According to r2SCAN, orthorhombic Hf2Ni8AgHg (space group Pmn21) (2/2 superlattice) has an average distance from Ag to its 16 nearest neighbors of 2.834 Å.